| Formula | Space group | Theory | Remark | Mixing enthalpy with respect to P2/m Hg₂Tl₄SeO and P2/m Hg₂Tl₄TeO [meV/atom] |
|---|---|---|---|---|
| Hg₄Tl₈TeSeO₂ | C2/m | PBEsol | doubtful: the cell and its end members may not have kept one structure | 3.719 |